DFT results

- tetragonal MgKRbGeO₄ (I4̄): r2SCAN meta-GGA electron effective mass m* 0.41 m₀